Calculated properties

Crystal & Space group & Method & Remark & Magnetic moment [μB/atom] \\
\hline
LuSmIn2 & #225 & DFT (PBE) & not the ground state & 1.50 \\